DFT results

| compound | space group | system | method | theoretical band-gap energy [eV] |
|---|---|---|---|---|
| RbGaF4 | - | (100) film, about 7 Å thick (on the ordered crystal's own axes), with Br for the outermost F | HSE06@PBE | 5.5 |
| (0001)-oriented ordered Si0.5Sn0.5 surface | P6_3/mmc | 6.9 Å layer with hydrogen surface passivation | HSE06@PBE | 1.3 |